{"compound": "Mn₄AsCl₅", "space_group": "#65", "method": "r2SCAN+U", "computed min. direct gap [eV]": 2.38}
{"compound": "BiLi₃", "space_group": "#160", "method": "DFT-HSE06", "computed min. direct gap [eV]": 1.22}